First-principles data

Q: What does r²SCAN give for CSi3 (space group R3m)?
A: The DOS near E<sub>F</sub> (about ±0.2 eV) is 0.155 states/eV per atom and the average band velocity magnitude at E<sub>F</sub> is 6.685 10⁵ m/s.

Task: estimate the optB86b-vdW result for CuGaSeTe (space group P4/mmm).
Answer: DOS near E<sub>F</sub> (about ±0.2 eV) 0.452 states/eV per atom and average band velocity magnitude at E<sub>F</sub> 7.026 10⁵ m/s